Calculations on the neutral H interstitial in Hf3S8Zr (space group P-3m1, trigonal) (supercell size: 36 atoms, reference: pure elements) with rVV10 yield an E_form of 0.8 eV.
With DFT (PBEsol), we obtain for a neutral Se interstitial in Cd2SeTe (space group P-4m2) (under +2% of biaxial strain in the (001) plane, 32-atom cell, from the pure elements) an E_form of 0.8 eV.
Calculations on neutral C on the Si site (site 2 of 4) in C5Si4Sn (space group P3m1, trigonal) (supercell size: 40 atoms, reference: pure elements) with RPBE (remark: doubtful: it includes the strain energy of another functional's geometry) yield an E_form of 3.8 eV.
Calculations on a neutral Ga vacancy in Ga2Te5 (space group I4/m) (28-atom cell, Te-rich) with DFT (PBEsol) yield an E_form of 1.9 eV.
Calculations on a neutral Na vacancy (next to 4 Br and 2 Cl) in Na3Cl2Br (space group I4/mmm) (30-atom cell, from the pure elements) with MACE-MPA-0+D3(BJ) (machine-learned potential) yield an E_form of 3.9 eV.
With r2SCAN meta-GGA, we obtain for a neutral B monovacancy (site 12 of 12) in AsB6Ga (space group C2, monoclinic) (supercell size: 32 atoms, reference: pure elements) an E_form of 3.0 eV.
With DFT (PBE), we obtain for a neutral S monovacancy (site 4 of 6) in Mo2S6W (space group Cm, monoclinic) (supercell size: 27 atoms, reference: pure elements) (remark: doubtful: it includes the strain energy of another functional's geometry) an E_form of 2.5 eV.
With DFT (PBE), we obtain for a neutral S monovacancy (next to 2 Nb and 1 Re) in a sheet of MoNbReS6 (supercell size: 27 atoms, reference: pure elements) an E_form of 2.5 eV.
With DFT (PBEsol), we obtain for the neutral Sb self-interstitial in LiSbTe2 (space group P-3m1, trigonal) (supercell size: 36 atoms, reference: pure elements) (remark: doubtful) an E_form of 2.2 eV.
With DFT-LDA, we obtain for a neutral O monovacancy (site 2 of 6) in O9Pb3SnTi2 (space group P1, triclinic) (supercell size: 45 atoms, reference: pure elements) (remark: doubtful: it relaxed to a cell whose proportions differ from the given one's by over 8%) an E_form of 3.5 eV.
Calculations on neutral P on the In site (next to 3 P and 1 Sb) in In2PSb (space group R3m, rhombohedral) (supercell size: 28 atoms, reference: pure elements) with DFT (PBEsol) yield an E_form of 2.2 eV.
Calculations on a neutral Sb monovacancy in CuPt-ordered AsGa2Sb (space group R3m, rhombohedral) (supercell size: 28 atoms, reference: pure elements) with revPBE+D3(BJ) (remark: doubtful: it includes the strain energy of another functional's geometry) yield an E_form of 2.7 eV.
With PET-OMat-S (machine-learned potential), we obtain for a neutral B monovacancy (site 1 of 3) in B4CoFe3 (space group Amm2, orthorhombic) (supercell size: 24 atoms, reference: pure elements) an E_form of 1.2 eV.
With DFT (PBEsol), we obtain for a neutral Sc monovacancy in B8Sc3Y (space group P6/mmm, hexagonal) (supercell size: 24 atoms, reference: pure elements) an E_form of 5.6 eV.
Calculations on neutral P on the Ga site in AlGaPSb (space group Pmm2, orthorhombic) (supercell size: 32 atoms, reference: pure elements) with PET-OMat-S (machine-learned potential) yield an E_form of 1.7 eV.
With PBE+D3(BJ), we obtain for neutral Te on the Mn site in Bi2MnTe4 (space group R-3m, rhombohedral) (supercell size: 28 atoms, reference: pure elements) an E_form of 1.1 eV.
Calculations on neutral As on the P site in As3Ga4P (space group P-43m, cubic) (supercell size: 32 atoms, reference: pure elements) with PBE+D3 (remark: doubtful: it includes the strain energy of another functional's geometry) yield an E_form of 0.2 eV.
With PBE+D3(BJ), we obtain for the neutral Zr self-interstitial in Te2Zr (space group P-3m1, trigonal) (in-plane strain: -0.75% biaxial, plane: (0001), cell size: 27 atoms, μ_Zr at the Zr-rich limit) an E_form of -0.9 eV.
Calculations on a neutral W vacancy in WMo3S8 (space group P-6m2) (48-atom cell, from the pure elements) with vdW-DF-C09 (remark: doubtful: it includes the strain energy of another functional's geometry) yield an E_form of 6.3 eV.
With MACE-MPA-0 (machine-learned potential), we obtain for a neutral Sc monovacancy (site 1 of 2) in AlN5Sc4 (space group C2/m, monoclinic) (supercell size: 30 atoms, reference: pure elements) an E_form of 7.7 eV.
With r2SCAN meta-GGA, we obtain for neutral Se on the Sb site in AsSb3Se3 (space group R3m, rhombohedral) (supercell size: 28 atoms, reference: pure elements) (remark: doubtful: it includes the strain energy of another functional's geometry) an E_form of 0.7 eV.
Calculations on a neutral Si monovacancy (site 1 of 4) in C5MoSi4 (space group P3m1, trigonal) (supercell size: 40 atoms, reference: pure elements) with r2SCAN meta-GGA yield an E_form of 5.2 eV.
Calculations on a neutral Re monovacancy in hexagonal B2Re (space group P6_3/mmc, hexagonal) (in the rhenium-rich limit, using a cell of 24 atoms) with MACE-MPA-0 (machine-learned potential) yield an E_form of 4.6 eV.
Calculations on a neutral O vacancy (site 2 of 4) in CaZrTa2O8 (space group C2) (24-atom cell, from the pure elements) with DFT (PBEsol) (remark: doubtful) yield an E_form of 5.9 eV.
Calculations on neutral Si on the Be site in BeCdP4Si2 (space group I-4, tetragonal) (supercell size: 32 atoms, reference: pure elements) with WC (remark: doubtful: it includes the strain energy of another functional's geometry) yield an E_form of 1.9 eV.
With DFT (PBEsol), we obtain for neutral Si on the Ni site in CoNiSi4 (space group R-3m, rhombohedral) (supercell size: 24 atoms, reference: pure elements) an E_form of 3.1 eV.
Calculations on neutral Pt on the Si site (next to 6 Ni, 1 Pt and 6 Si) in Ni3PtSi4 (space group R3, rhombohedral) (supercell size: 32 atoms, reference: pure elements) with r2SCAN meta-GGA yield an E_form of -2.2 eV.
With r2SCAN+rVV10, we obtain for a neutral Ga monovacancy in AlGaO3 (space group R3c, rhombohedral) (supercell size: 40 atoms, reference: pure elements) (remark: doubtful: it includes the strain energy of another functional's geometry) an E_form of 9.7 eV.
Calculations on a neutral Ti monovacancy in SbTi3 (space group Pm-3n, cubic) (in the titanium-rich limit, using a cell of 32 atoms) with PET-OMat-S (machine-learned potential) yield an E_form of 1.2 eV.
Calculations on a neutral Ca monovacancy in CaCuP (space group P6_3/mmc, hexagonal) (supercell size: 24 atoms, reference: pure elements) with PET-MAD-S 1.6 (machine-learned potential) yield an E_form of 3.8 eV.
With PBEsol+D3(BJ), we obtain for a neutral As monovacancy (next to 4 Ga) in As3Ga2In2P (space group R3m, rhombohedral) (supercell size: 32 atoms, reference: pure elements) (remark: doubtful: it includes the strain energy of another functional's geometry) an E_form of 3.2 eV.
With DFT (PBEsol), we obtain for the neutral N self-interstitial in HfN6Ti2Zr3 (space group Cm, monoclinic) (supercell size: 36 atoms, reference: pure elements) (remark: doubtful) an E_form of 2.8 eV.